Computed values

DFT-LDA run on Al3NiPt [P3m1], (11-20) slab, 4.1 Å thick film finished: calculated band gap = 0.00 eV
DFT (r2SCAN) run on Cd4As2S [P3m1], (11-20) slab, 8.9 Å thick film finished: calculated band gap = 1.14 eV